crystal & space group & method & remark & energy of mixing ΔE$_{mix}$ (reference states: TlFeS$_{2}$ and NaFeS$_{2}$, both in space group C2/m) [meV per atom] \\
\hline
NaTlFe$_{2}$S$_{4}$ & Cm & DFT (LDA) & not the ground state; doubtful: the cell and its end members may not have kept one structure & 23.61 \\